Calculated properties

the reaction NO* → N* + O* on Ru(10-15) by optB88-vdW//rev-vdW-DF2 (remark: the same calculation in rev-vdW-DF2 missed its lab check) → activation energy (Ea) relative to the adsorbed reactant state 0.03 eV
loss of one Cl atom from adsorbed MoOCl₄ to the Mo(110) surface, leaving MoOCl₃* and Cl*, at a C₂H₅ precoverage of 3.6 per nm², A = 1.12 nm² by r²SCAN+rVV10//rev-vdW-DF2 (remark: the same calculation in rev-vdW-DF2 missed its lab check on clean surfaces' barriers; the layer rearranges into a higher form than its reference, and a lower one may exist; an adsorbed state may be short-lived; it may split as it lands) → activation energy (Ea) relative to the adsorbed reactant state 0.18 eV
decomposition of adsorbed RhH(PF₃)₂ to adsorbed RhH(PF₃) and adsorbed PF₃ on the Rh(111) surface by RPBE//rev-vdW-DF2 (remark: a bond is so stretched that an adsorbate may be little more than its pieces; a ligand is bound by another atom than usual) → activation energy (Ea) relative to the adsorbed reactant state 0.06 eV
the reaction TiF4* → TiF3* + F* on Si-terminated C54-TiSi2(111) precovered with 17.6 Ti per nm², 1.36 nm² cell by r²SCAN+rVV10//rev-vdW-DF2 (remark: the same calculation in rev-vdW-DF2 missed its lab check on clean surfaces' barriers; the program warned about an electronic state; the saddle has no imaginary mode on a rigid slab) → activation energy (Ea) relative to the adsorbed reactant state 0.17 eV
reaction SiClOC(CH3)(CHC(CH3)(O))* → SiOC(CH3)(CHC(CH3)(O))* + Cl* on Ni/Si-terminated NiSi(010) (axes b < a < c) by rev-vdW-DF2 (remark: this method missed its lab check) → activation energy (Ea) relative to the adsorbed reactant state 0.75 eV
the reaction NiCp(NO)* → Ni(cyclo[CCHCHCHCH])(NO)* + H* on Al/Ni-terminated NiAl(110) by r²SCAN+rVV10//rev-vdW-DF2 (remark: the same calculation in rev-vdW-DF2 missed its lab check) → activation energy (Ea) relative to the adsorbed reactant state 1.52 eV, apparent activation barrier, referenced to the gas-phase reactant -0.98 eV
the reaction Al(N(CH3)2)(acac)* → Al(acac)* + N(CH3)2* on Al/Co-terminated CoAl(110), acac: acetylacetonate by RPBE//rev-vdW-DF2 → activation energy (Ea) relative to the adsorbed reactant state 0.99 eV
scission of surface-bound CHNC into surface-bound CH and CN on the Co/Si termination of CoSi(100) by optB88-vdW//rev-vdW-DF2 (remark: the same calculation in rev-vdW-DF2 missed its lab check) → activation energy (Ea) relative to the adsorbed reactant state 0.90 eV
the reaction Al(N(CH3)2)2(acac)* → Al(N(CH3)2)2* + acac* on Al/Sc-terminated Al3Sc(111), acac: acetylacetonate by rev-vdW-DF2 (remark: this method missed its lab check; DFT didn't follow the whole path) → activation energy (Ea) relative to the adsorbed reactant state 0.81 eV, apparent activation barrier, referenced to the gas-phase reactant -1.22 eV
PH₃* dissociation to PH₂* + H* at the (111) surface of iridium by RPBE//rev-vdW-DF2 (remark: the saddle is mainly another motion than the bond's breaking) → activation energy (Ea) relative to the adsorbed reactant state 0.36 eV, apparent activation barrier, referenced to the gas-phase reactant -0.95 eV
the reaction CH2C(CH2)O* → CH2C(CH)O* + H* on Cu(111) by r²SCAN+rVV10//rev-vdW-DF2 (remark: the same calculation in rev-vdW-DF2 missed its lab check) → activation energy (Ea) relative to the adsorbed reactant state 1.62 eV
surface reaction SiI₃N(CH₃)₂_ads → N(CH₃)₂_ads + SiI₃_ads on tetragonal WSi₂(112), Si termination by rev-vdW-DF2 (remark: this method missed its lab check; only an estimate, as no saddle converged; further bonds break past the saddle) → activation energy (Ea) relative to the adsorbed reactant state 0.25 eV, apparent activation barrier, referenced to the gas-phase reactant -0.96 eV